Simulation summary

HSE06 ΔSCF on r2SCAN+rVV10 geometries predicts that a Sn atom (in C4H12N2Sn; bonded to 2 N, and to 2 O of the surface) of the adsorbed product of the step O-H* + O-Sn(NMe2)3* → (O)2Sn(NMe2)2* + HNMe2 (earlier: Sn(NMe2)4 binds at O-H and loses NMe2 as HNMe2) on hydroxylated rutile SnO2(110), with 4.7 terminal OH and 4.7 bridging OH per nm² (coverage 0.78 per nm²) (remark: its lab check passed, but had no case like this; the product may have lower forms) has a Sn 3d5/2 relative binding energy (substrate line set to zero) of 0.15 eV.